First-principles data

Formula; Symmetry; Method; Formation energy per atom [eV atom⁻¹]
CaPb31Se32; Pm-3m; r2SCAN+rVV10; -0.7
titanium aluminum carbide Ti4AlC3; No. 194; LDA; -0.9
Cl3I4Sb3Te; No. 156; vdW-DF3-opt2; -0.5
Sm-Pd-In compound Sm2Pd2In; No. 127; r2SCAN; -0.9